Calculations on the reaction SiIN(CH3)2* → N(CH3)2* + SiI* on Mo/Si-terminated tetragonal MoSi2(110) with harmonic transition-state theory on RPBE//rev-vdW-DF2 yield a base-10 logarithm of the per-site reverse rate constant in s⁻¹ at 300 °C and unit coverages of 5.1.
Calculations on the reaction Ru(PhEt)(chd)* → Ru(cyclo[CH2CHCHCHCHCH])(PhEt)* + H* on Ru(10-15) (PhEt: ethylbenzene, chd: 1,3-cyclohexadiene) with harmonic transition-state theory on RPBE//rev-vdW-DF2 (remark: an adsorbate's ring lies on the surface, and has nearly left its metal) yield a base-10 logarithm of the per-site reverse rate constant in s⁻¹ at 300 °C and unit coverages of 9.1.
With harmonic transition-state theory on rev-vdW-DF2, we obtain for Hf(NH3)Br(a) → Hf(NH3)(a) + Br(a) on HfN(100)-Hf/N (remark: this method missed its lab check on barriers; a lower minimum than the products' lies just after the saddle) a base-10 logarithm of the per-site reverse rate constant in s⁻¹ at 300 °C and unit coverages of 12.6.
With harmonic transition-state theory on rev-vdW-DF2, we obtain for decomposition of adsorbed HCOOH to adsorbed HCO and adsorbed OH on Mo(321) with 7.2 preadsorbed Cl atoms per nm² (slab area 1.11 × 10⁻¹⁴ cm² per cell) (remark: this method missed its lab check on clean surfaces' barriers) a base-10 logarithm of the per-site reverse rate constant in s⁻¹ at 300 °C and unit coverages of -4.8.
With harmonic transition-state theory on RPBE//rev-vdW-DF2, we obtain for the step Si3H8* + I* -> SiH3SiH2SiH2* + HI* over Sc/Si-terminated ScSi(010), axes c < a < b (remark: an adsorbate has partly split; the path's real top is probably higher; only an estimate, as no saddle converged) a base-10 logarithm of the per-site reverse rate constant in s⁻¹ at 300 °C and unit coverages of 8.8.
Calculations on SiH2Cl2* dissociating into SiH2Cl* and Cl* on Ru/Si-terminated RuSi (CsCl type) (110) precovered with 2.1 trimethylenemethane per square nanometre (0.97 nm² cell, tmm: trimethylenemethane) with harmonic transition-state theory on optB88-vdW//rev-vdW-DF2 (remark: the same calculation in rev-vdW-DF2 missed its lab check on clean surfaces' barriers; the barrier may be far too high, as the path may not begin at the reactant's lowest pose) yield a base-10 logarithm of the per-site reverse rate constant in s⁻¹ at 300 °C and unit coverages of 2.9 and a log10(reaction probability per collision from the gas) at 300 °C, site blocking by the layer ignored of 0.0.
Calculations on the reaction Ni(CH2CHCH2)(Cp)* → Ni(cyclo[CCHCHCHCH])(CH2CHCH2)* + H* on Al/Ni-terminated NiAl(110) precovered with 12.8 Al per nm² (slab area 0.94 × 10⁻¹⁴ cm² per cell) with harmonic transition-state theory on rev-vdW-DF2 (remark: this method missed its lab check on clean surfaces' barriers; the surface itself rearranges; an adsorbate's ring lies on the surface, and has nearly left its metal; an adsorbed state may be short-lived; a lower path, on which other bonds change too, may exist) yield a base-10 logarithm of the per-site reverse rate constant in s⁻¹ at 300 °C and unit coverages of -5.9.
With harmonic transition-state theory on r2SCAN+rVV10//rev-vdW-DF2, we obtain for SiCl2* dissociation into SiCl* and Cl* on Si-terminated CoSi2(111) with 10.8 preadsorbed O atoms per nm² (slab area 1.12 × 10⁻¹⁴ cm² per cell) (remark: the same calculation in rev-vdW-DF2 missed its lab check on clean surfaces' barriers; the surface itself rearranges; the layer rearranges into a lower form than its reference; an adsorbed state may be short-lived; the layer has a lower arrangement that the search missed; may include a further rebuilding of the surface; only an estimate, as no saddle converged; may be too fast, as any rise to the separated fragments isn't counted) a base-10 logarithm of the per-site reverse rate constant in s⁻¹ at 300 °C and unit coverages of 5.0.
With harmonic transition-state theory on r2SCAN+rVV10//rev-vdW-DF2, we obtain for the dissociation of adsorbed N2O into adsorbed N2 and O on O-precovered Rh(111) (9.9 O atoms per nm²) (slab area 1.01 × 10⁻¹⁴ cm² per cell) (remark: the same calculation in rev-vdW-DF2 missed its lab check on clean surfaces' barriers; the layer rearranges into a higher form than its reference, and a lower one may exist; the barrier may be far too high, as the path may not begin at the reactant's lowest pose; the search may have missed a lower arrangement of the layer; the slab's lower magnetic state isn't used) a base-10 logarithm of the per-site reverse rate constant in s⁻¹ at 300 °C and unit coverages of -12.0.
Calculations on CCCC(CF)O* → CCCC(C)O* + F* on Al/Cu-terminated θ-CuAl2(101) with harmonic transition-state theory on r2SCAN+rVV10//rev-vdW-DF2 (remark: the same calculation in rev-vdW-DF2 missed its lab check on barriers; a lower minimum than the products' lies just after the saddle; the barrier may be far too high, as the top wasn't joined to the reactant; no saddle, as the path falls straight to the products) yield a base-10 logarithm of the per-site reverse rate constant in s⁻¹ at 300 °C and unit coverages of -10.6.
Calculations on breakdown of SiH(CH3)3 already adsorbed on copper (111) into SiH(CH3)2* and CH3* with harmonic transition-state theory on RPBE//rev-vdW-DF2 (remark: a lower path, on which other bonds change too, may exist; only an estimate, as no saddle converged) yield a base-10 logarithm of the per-site reverse rate constant in s⁻¹ at 300 °C and unit coverages of 5.9 and a log10 of the probability of reaction per surface impingement from the gas at 300 °C of -20.4.
Calculations on CH2C(CH2)N* → CH2C(CH)N* + H*, Al/Cu-terminated η2-CuAl(001), axes b < c < a with harmonic transition-state theory on RPBE//rev-vdW-DF2 (remark: the surface itself rearranges) yield a base-10 logarithm of the per-site reverse rate constant in s⁻¹ at 300 °C and unit coverages of 5.2.
With harmonic transition-state theory on r2SCAN+rVV10//rev-vdW-DF2, we obtain for Cl loss from adsorbed Al(CH3)2Cl to give Al(CH3)2* and Cl* on Al/Co-terminated CoAl(110) with 14.3 atoms/nm² of predeposited Al (slab area 0.91 × 10⁻¹⁴ cm² per cell) (remark: the same calculation in rev-vdW-DF2 missed its lab check on clean surfaces' barriers; an adsorbed state may be short-lived; the slab's lower magnetic state isn't used; further bonds break past the saddle) a base-10 logarithm of the per-site reverse rate constant in s⁻¹ at 300 °C and unit coverages of 11.9.
Calculations on the reaction SiH3Cl* → SiH3* + Cl* on Co/Si-terminated CoSi(100) precovered with 2.6 acac per nm² (1.56 nm² cell, acac: acetylacetonate) with harmonic transition-state theory on RPBE//rev-vdW-DF2 (remark: the barrier may be too high, as the path starts above the reactants' lowest state) yield a base-10 logarithm of the per-site reverse rate constant in s⁻¹ at 300 °C and unit coverages of 5.5 and a log10(reaction probability per collision from the gas) at 300 °C, site blocking by the layer ignored of -15.9.
Calculations on the reaction CH3OH* → CH3* + OH* on Ir(111) precovered with 1.9 hfac per nm² (1.61 nm² cell, hfac: hexafluoroacetylacetonate) with harmonic transition-state theory on r2SCAN+rVV10//rev-vdW-DF2 (remark: the same calculation in rev-vdW-DF2 missed its lab check on clean surfaces' barriers; the layer rearranges into a higher form than its reference, and a lower one may exist) yield a base-10 logarithm of the per-site reverse rate constant in s⁻¹ at 300 °C and unit coverages of -5.1.
Calculations on decomposition of adsorbed CH2CC to adsorbed CH2 and adsorbed C2 on Si/Ti-terminated Ti5Si3(0001) with harmonic transition-state theory on RPBE//rev-vdW-DF2 (remark: the program warned about an electronic state; an adsorbed atom has sunk below the surface) yield a base-10 logarithm of the per-site reverse rate constant in s⁻¹ at 300 °C and unit coverages of -8.0.
With harmonic transition-state theory on r2SCAN+rVV10//rev-vdW-DF2, we obtain for the reaction SiCl* + H* → HCl* + Si* on Ni-terminated δ-Ni2Si(100) (axes b < a < c) precovered with 15.3 Si per nm² (1.05 nm² cell) (remark: the same calculation in rev-vdW-DF2 missed its lab check on clean surfaces' barriers; the barrier may be too high, as the path starts above the reactants' lowest state) a base-10 logarithm of the per-site reverse rate constant in s⁻¹ at 300 °C and unit coverages of 6.0.
With harmonic transition-state theory on r2SCAN+rVV10//rev-vdW-DF2, we obtain for Si3H8* dissociation into SiH3SiHSiH3* and H* on Si-terminated Mo3Si(110) with 14.8 preadsorbed F atoms per nm² (slab area 1.35 × 10⁻¹⁴ cm² per cell) (remark: the same calculation in rev-vdW-DF2 missed its lab check on clean surfaces' barriers; the surface itself rearranges; the layer rearranges into a lower form than its reference; counts from the reactant's rearranged layer; may include a further rebuilding of the surface) a base-10 logarithm of the per-site reverse rate constant in s⁻¹ at 300 °C and unit coverages of 4.1.
With harmonic transition-state theory on RPBE//rev-vdW-DF2, we obtain for the reaction TaH3Cp2* → TaH3(Cp)* + (Cp)* on N-terminated ε-TaN(10-11) (remark: it probably has a faster way to split) a base-10 logarithm of the per-site reverse rate constant in s⁻¹ at 300 °C and unit coverages of -5.9 and a log10 of the probability of reaction per surface impingement from the gas at 300 °C of 0.0.
Calculations on dissociation of adsorbed SiH4 into SiH3* and H* on Si-terminated NiSi2(111) bearing 1.7 PF3 per nm² (slab area 1.15 × 10⁻¹⁴ cm² per cell) with harmonic transition-state theory on RPBE//rev-vdW-DF2 (remark: an adsorbed state may be short-lived) yield a base-10 logarithm of the per-site reverse rate constant in s⁻¹ at 300 °C and unit coverages of -0.6.
With harmonic transition-state theory on RPBE//rev-vdW-DF2, we obtain for the reaction CH2CN* → CH2* + CN* on Ni/Si-terminated NiSi(111) a base-10 logarithm of the per-site reverse rate constant in s⁻¹ at 300 °C and unit coverages of -1.2.